Simulation summary

| formula | symmetry | system | theory | remark | E_vac − E_VBM (semilocal DFT) [eV] | electron affinity at the semilocal level [eV] |
|---|---|---|---|---|---|---|
| (0001) Na2Sr2Th3N6 surface | R-3m | atoms: as cut | r2SCAN+rVV10 | - | 1.67 | 0.17 |
| (21-31) β-tellurium trioxide surface | - | - | r2SCAN+rVV10 | about 2.5 eV more on a face of like energy | 7.69 | 5.61 |
| (100) AuInO2F2 surface | P2/m | - | r2SCAN+rVV10 | - | 7.48 | 6.03 |
| (0001) Ag2Hg4Ni3F30 surface | R-3 | - | r2SCAN+rVV10 | - | 10.83 | 9.27 |
| (H3O)Hg(HF)F3 | P-3m1 | (0001) surface | r2SCAN+rVV10 | - | 11.56 | 10.37 |
| (110) NaAlTe2 surface | I4/mcm | - | r2SCAN+rVV10 | about 1.7 eV more on a face of like energy | 4.08 | 2.35 |
| (010) InNHCl surface | Pmn2_1 | - | r2SCAN+rVV10 | - | 6.94 | 4.60 |
| (001) Zn4Se3Br2 surface | I-4m2 | - | r2SCAN+rVV10 | - | 6.60 | 4.28 |
| (112) InBrF2 surface | I4_1/amd | - | r2SCAN+rVV10 | about 0.7 eV more on a face of like energy | 8.67 | 5.39 |
| (10-11) PbGe2O6 surface | P-31m | - | r2SCAN+rVV10 | - | 8.24 | 7.54 |
| (001) Cs2LiAlAsP surface | C2/m | - | r2SCAN+rVV10 | - | 1.39 | -0.33 |
| (001) lithium dichromate surface | P-1 | - | r2SCAN+rVV10 | - | 8.45 | 5.84 |